DFT results

bixbyite-structure In2O3(111) carrying 3.4 bridging F per square nanometre after fluorination, recoil ejection of InF from the surface, 12.94 eV recoil along the outward surface normal applied to InF as a unit, bridging ligands included, 3 In-O, 2 In-F and 2 F-In surface bonds, In 1.50 Å beneath the topmost atom, 1.78 nm² supercell, T = 0 K, single MD trajectory, fragment taken as the kicked atoms with any ligands carried along, less any that detached / r2SCAN molecular dynamics / Δz(t = 13.62 fs) of the outgoing fragment 0.57 angstrom / Δz(t = 25.08 fs) of the outgoing fragment 1.01 angstrom / Δz(t = 40.47 fs) of the outgoing fragment 1.52 angstrom / Δz(t = 57.73 fs) of the outgoing fragment 2.01 angstrom / Δz(t = 80.47 fs) of the outgoing fragment 2.52 angstrom / Δz(t = 107.47 fs) of the outgoing fragment 3.03 angstrom
β-Si3N4(0001) with 6.0 NH2 and 6.0 NH per nm², then modified (NH2 replaced by Cl: 0.7 per nm²), recoil ejection of SiCl from the surface, single-trajectory MD, 37.37 eV recoil of the whole SiCl group along the outward surface normal, 3 Si-N bonds to the surface, Si 2.30 Å below the highest atom, 1.50 nm² cell, 0 K, departing fragment including ligands taken along by the kicked atoms and excluding any that broke off / r2SCAN molecular dynamics / Δz(t = 39.71 fs) of the outgoing fragment 3.53 angstrom / Δz(t = 46.35 fs) of the outgoing fragment 4.02 angstrom / Δz(t = 54.13 fs) of the outgoing fragment 4.56 angstrom / Δz(t = 96.87 fs) of the outgoing fragment 5.04 angstrom